* cubic diamond (carbon), Ge-O pair (Ge_C–O_C), charge -1, C1 symmetry, atom: the defect's O, with 1 C and 1 Ge as neighbours: r2SCAN bond angle C-O-Ge 118 degrees
* beta-gallium sesquioxide, Sr replacing Ga (Sr_Ga), Ga site with O coordination number 6 and average bond distance 2.00 Å, supercell moment 1 μB for charge +2, 2 μB for charge +1: DD-r2SCAN (remark: the same atoms are lower as another defect; the spin is unsure; may be a broken-symmetry spin state; such values missed their lab check) relaxation energy (charge +2, from the geometry of charge +1) 1.15 eV, Huang Rhys factor (charge +2, from the geometry of charge +1) 29, effective phonon energy (charge +2, along the +2/+1 configuration coordinate) 34 meV, relaxation energy (charge +1, from the geometry of charge +2) 1.39 eV, Huang Rhys factor (charge +1, from the geometry of charge +2) 32, effective phonon energy (charge +1, along the +2/+1 configuration coordinate) 39 meV
* silicon–oxygen bond rupture by F⁻ in water for the SiF3–OSn(OH)3 cluster representing tin silicate, 3 additional explicit H₂O, etchant at 1 mol L⁻¹, associative reaction path: B3LYP-D4/C-PCM (remark: this method missed its lab check; the metal has fewer neighbors than in many solids, so may react far more easily than its film; the metal may hold too few waters; forms with a further bridge, which can be much lower, were left out) Gibbs energy rise at 25 °C (between the two points that set ωB97M-V's barrier) 30.1 kJ/mol
* AlN (aluminium nitride) in P63mc, No. 186, ordered alloy with antimony at a site fraction x = 1/8 on the nitrogen sublattice, B4 parent lattice, cell formula Al8N7Sb, cell symmetry P3m1, total charge 0, shear plane (10-10), shear direction [-12-10], all other stresses zero: RPBE true shear stress (at 1.4% shear strain) 1.12 GPa, true shear stress (at 3.5% shear strain) 2.78 GPa, true shear stress (at 7% shear strain) 5.32 GPa, true shear stress (at 10.5% shear strain) 7.31 GPa, true shear stress (at 14% shear strain) 8.33 GPa, true shear stress (at 16.2% shear strain) 8.36 GPa
* Mg at the coincidence boundary between Cu (111) and hexagonal wurtzite AlN (0001) terminated by Al, one solute per 0.72 nm² of interface, lattice-matched at 13:9 surface cells with a 13.9° twist, mismatch strain of -2.2% and -2.2% taken up by AlN: PBEsol (remark: not checked against measurements; an idealized interface, with no sites tried inside the AlN) segregation energy from a substitutional site in bulk Cu (negative if bound) (most stable site) -0.10 eV
* α-cristobalite SiO2(101) with 4.9 single silanols per nm², reaction O-SiH3* + iPrOH → O-SiH2(OiPr)* + H2 (co-reactant's ligand exchange; following O-H* + SiH3(NiPr2) → O-SiH3* + HNiPr2; the grafted Si is bonded to one O of the surface), 1.63 nm² cell: RPBE//r2SCAN+rVV10 (remark: r2SCAN+rVV10 missed its lab check on barriers; a higher saddle may lie on the way) activation barrier (from the adsorbed state) 1.68 eV, transition-state energy (relative to the separated reactants) 1.33 eV, reverse barrier (from the adsorbed products) 2.10 eV
* rhombohedral lanthanum aluminium oxide in R-3c, No. 167, Fe replacing Al (Fe_Al), lowest-energy configuration for each charge state: r2SCAN (remark: rough, as the host's stress is far from linear; the spin is unsure; not checked against measurements) relaxation volume (charge +1, Fermi level at the valence band top) 0.1 Å³, relaxation volume (charge +1, Fermi level at the conduction band bottom) -0.9 Å³
* adsorbate-free Co (0001) facet, surface Co atom (bonded to H and 9 Co, and to C of the adsorbate; level with the adsorbate-free surface's top heavy atom; one of 2 alike) beside intact adsorbed MgCp2, θ = 1.19 nm⁻²: r2SCAN ΔSCF on r2SCAN+rVV10 geometries (remark: its lab check passed, but had no case like this; partly dissociated, with a bond stretched by over 18%; its calibration, in a metal, may not carry over; at best metastable, as a reacted form is lower; about the mean of a spin-split line) core-level Co 2p3/2 binding energy (from the Fermi level, calibrated to one measured line) 778.30 eV
* the reaction SiH2Cl2* → SiH2Cl* + Cl* on Si-terminated TaSi2(10-12) precovered with 7.9 CH3 per nm², 1.53 nm² cell: rev-vdW-DF2 (remark: this method missed its lab check on clean surfaces' barriers; the surface itself rearranges; an adsorbed state may be short-lived; it may split as it lands; the layer has a lower arrangement that the search missed; the layer rearranges into a higher form than its reference, and a lower one may exist; the barrier may be far too high, as the top wasn't joined to the reactant; no saddle, as the path falls straight to the products; further bonds break past the saddle) energy of the proposed path's top above the adsorbed reactant 2.18 eV
* diffusion of the pair of substitutional In and a vacancy on Ni sites along the Σ5 (310)[001] symmetric tilt grain boundary in CsCl-type NiAl: PBEsol (remark: not checked against measurements) segregation energy from the same defect in bulk NiAl (negative if bound) -2.61 eV
* neutral complex [Hf(C4H2O4)(OH)2(H2O)5] in water, dodecahedral, singlet, ligand bound by 1 carboxyl O; ligand, in any protonation state: maleate: ωB97M-V/SMD//B3LYP-D4 with no outer waters Wiberg bond order from Hf to the ligand's carboxyl O 0.49, lowest Wiberg bond order from Hf to hydroxide 0.77, highest Wiberg bond order from Hf to hydroxide 0.80, lowest Wiberg bond order from Hf to water 0.27, highest Wiberg bond order from Hf to water 0.35
* H-terminated Si(100)-(2×1) with one H per dimer atom, reaction Si-H* + W(NtBu)2(NMe2)2 → Si-NMe2* + WH(NtBu)2(NMe2) (ligand's swap with surface hydrogen), A_cell = 1.18 nm²: RPBE//r2SCAN+rVV10 (remark: not checked against measurements) activation barrier (from the adsorbed state) 1.42 eV, transition-state energy (relative to the separated reactants) 2.06 eV, reverse barrier (from the adsorbed products) 0.30 eV, overall barrier (largest rise from any state to a later one, desorption included) 2.06 eV